Simulation summary

Q: What does r²SCAN+rVV10 with HSE06 band edges give for trigonal BaMg2Bi2 (0001) grown on cubic Na2Se (111)?
A: The valence offset (film less substrate) is 2.73 eV and the conduction offset (film less substrate) is 0.351 eV.

Q: What does r²SCAN+rVV10 give for Sn3CuHf5 (P6_3/mcm)?
A: The calculated band gap is 0.00 eV.

Q: What does r2SCAN give for CoYSi (Pnma)?
A: The shear modulus is 63 GPa and the Young's modulus is 155 GPa.

Task: estimate the HSE06 result for WAlO4 (C2/m).
Answer: calculated least direct gap 2.39 eV

Task: estimate the r²SCAN+rVV10 with HSE06 band edges result for cubic HfO2 (110) grown on rhombohedral GeTe (11-20).
Answer: valence offset (film less substrate) -4.56 eV and conduction offset (film less substrate) 0.165 eV

Q: What does r²SCAN+rVV10 give for fcc Rh (110) deposited on hexagonal AlN (11-20) (remark: this method failed a lab check: work of separation)?
A: The work of separation is 2.50 J/m².

Q: What does r2SCAN give for amorphous La0.7Sr0.3O1.35 on GaN (remark: a learned potential made the glass)?
A: The insulator density is 5.25 g/cm³ and the insulator's optical permittivity is 3.73.

Task: estimate the r²SCAN+rVV10 result for C2/m AlNbO4(20-1) on P3221 SiO2(10-10).
Answer: shortest distance across 1.63 Å

Q: What does r²SCAN+rVV10 with HSE06 band edges give for cubic InAs (110) grown on cubic Bi2Sn2O7 (110)?
A: The valence offset (film less substrate) is 1.50 eV and the conduction offset (film less substrate) is -1.71 eV.

Task: estimate the HSE06 with r²SCAN's spin-orbit shift result for PtSTe on PtTeS (remark: unreliable, as it has next to no gap).
Answer: calculated lower sheet's gap 1.23 eV and calculated upper sheet's gap 1.23 eV

Task: estimate the r²SCAN+rVV10 with HSE06 band edges result for cubic LiCl (100) grown on trigonal CaMg2As2 (0001).
Answer: valence offset (film less substrate) -4.17 eV and conduction offset (film less substrate) 1.88 eV

Q: What does r²SCAN+rVV10 give for fcc Au (111) deposited on tetragonal Y2BiO2 (103)?
A: The work of separation is 1.45 J/m², the shortest distance across is 2.53 Å and the contact potential is 1.51 eV.

Q: What does r2SCAN give for VMgO2 (R-3m)?
A: The volume is 9.5 Å³/atom.

Task: estimate the r²SCAN+rVV10 with HSE06 band edges result for α-Al (110)/cubic SiC2N4 (110) (remark: this method failed a lab check: a barrier's change between two metals on one substrate).
Answer: electron barrier 2.52 eV and hole barrier 3.05 eV

Q: What does r²SCAN+rVV10 give for tetragonal TiAl (101) deposited on cubic BAs (110) (remark: this method failed a lab check: work of separation)?
A: The work of separation is 2.68 J/m².

Q: What does r²SCAN+rVV10 give for orthorhombic Al2TiO5 (010) deposited on tetragonal AlInP2 (100) [zincblende (110)]?
A: The work of separation is 0.654 J/m², the shortest distance across is 1.70 Å and the interface dipole is 0.542 eV.

Task: estimate the r2SCAN result for the (010) face of Rh4ScSi2 (Pnma).
Answer: work function 4.46 eV

Q: What does r²SCAN+rVV10 with HSE06 band edges give for rhombohedral CaSnF6 (01-12) grown on HfO2 (011) [Pbca]?
A: The valence offset (film less substrate) is -2.59 eV and the conduction offset (film less substrate) is -0.626 eV.

Q: What does r2SCAN give for a film of Al3Tl on a-HfO2 (remark: a learned potential made the glass; this method failed a lab check: effective work function on HfO₂)?
A: The effective work function is 3.34 eV.

Q: What does r²SCAN+rVV10 give for cubic SrO (100) deposited on tetragonal ZnGa2S4 (100)?
A: The work of separation is 0.312 J/m², the shortest distance across is 3.20 Å and the interface dipole is -0.625 eV.

Q: What does r2SCAN give for ordered TiGe0.25Si0.75 (P2_1/m)?
A: The net magnetic moment is 0.00 μB/atom.

Task: estimate the HSE06+SOC result for the interface of Al0.0625Ga0.9375As0.5Sb0.5 with In0.4375Al0.1875Ga0.375As on InP(001).
Answer: electron barrier from the first layer into the second -0.348 eV, hole barrier from the first layer into the second 0.442 eV, calculated first layer's gap 0.824 eV and calculated second layer's gap 0.918 eV

Task: estimate the r²SCAN+rVV10 result for cubic RbH (100) deposited on orthorhombic GeS (100).
Answer: work of separation 0.348 J/m², shortest distance across 1.68 Å and interface dipole -1.67 eV

Task: estimate the r²SCAN+rVV10 result for cubic CsBr (110) deposited on rhombohedral RbLuSe2 (10-14).
Answer: work of separation 0.357 J/m², shortest distance across 3.04 Å and interface dipole -0.538 eV